Q: What does HSE06 give for trigonal Na14S9Zn2 (P-3, no. 147)?
A: The calculated band-gap energy is 3.41 eV.

Task: estimate the HSE06 result for Sr2AgN (R-3m).
Answer: calculated band-gap energy 0.29 eV

Task: estimate the r²SCAN result for cubic Ac2MgYb (Fm-3m, no. 225).
Answer: calculated band-gap energy 0.00 eV

Task: estimate the HSE06 result for monoclinic AgF9K3Ni2 (C2/m, no. 12).
Answer: calculated band-gap energy 2.01 eV

Task: estimate the r²SCAN result for TiRhZn6 (P-6m2).
Answer: calculated band-gap energy 0.00 eV

Q: What does r²SCAN give for monoclinic HfLi2MnS4 (P2/m, no. 10)?
A: The calculated band-gap energy is 0.46 eV.

Q: What does HSE06 give for monoclinic Ag2S4ScY (P2/m, no. 10)?
A: The calculated band-gap energy is 2.51 eV.

Q: What does HSE06 give for orthorhombic Cs2F7Fe2O8P3 (Aea2, no. 41)?
A: The calculated band-gap energy is 4.21 eV.

Task: estimate the r²SCAN result for hexagonal Au2Sr (P6/mmm, no. 191).
Answer: calculated band-gap energy 0.00 eV

Task: estimate the HSE06 result for MgMn2Sb4O12 (P1).
Answer: calculated band-gap energy 2.72 eV

Task: estimate the r²SCAN result for triclinic AgGd3O6 (P-1, no. 2).
Answer: calculated band-gap energy 1.19 eV

Q: What does HSE06 give for trigonal BaCd2Sb2 (P-3m1, no. 164)?
A: The calculated band-gap energy is 0.53 eV.

Q: What does r²SCAN+rVV10 give for monoclinic C2H8N8O6Sr (C2/c, no. 15)?
A: The calculated band-gap energy is 3.67 eV.

Q: What does r²SCAN give for NiRuZnSn (F-43m)?
A: The calculated band-gap energy is 0.00 eV.

Q: What does HSE06 give for tetragonal Cu2CmO4 (I41/a, no. 88)?
A: The calculated band-gap energy is 1.79 eV.

Task: estimate the r²SCAN+U result for monoclinic Ba4CaCu2F28Fe4 (C2, no. 5).
Answer: calculated band-gap energy 0.64 eV

Task: estimate the HSE06 result for TiGe (Pnma).
Answer: calculated band-gap energy 0.00 eV

Q: What does r²SCAN+rVV10 give for monoclinic Au2Cl6Se (C2/c, no. 15)?
A: The calculated band-gap energy is 1.49 eV.

Q: What does HSE06 give for orthorhombic CeS2 (Pnma, no. 62)?
A: The calculated band-gap energy is 1.05 eV.

Q: What does HSE06 give for hexagonal CrS6V3 (P6322, no. 182)?
A: The calculated band-gap energy is 0.00 eV.

Task: estimate the HSE06 result for rhombohedral B2O6PbRa (R-3, no. 148).
Answer: calculated band-gap energy 3.44 eV

Q: What does r²SCAN give for orthorhombic Cu2GeS4Sr (Pmn21, no. 31)?
A: The calculated band-gap energy is 1.50 eV.
In the lab, Cu2GeS4Sr (trigonal) shows a band gap of 2.8 eV.

Task: estimate the r²SCAN+rVV10 result for tetragonal SSb5Sr8 (I-4, no. 82).
Answer: calculated band-gap energy 0.00 eV

Task: estimate the HSE06 result for triclinic CuMnO8P2 (P1, no. 1).
Answer: calculated band-gap energy 1.11 eV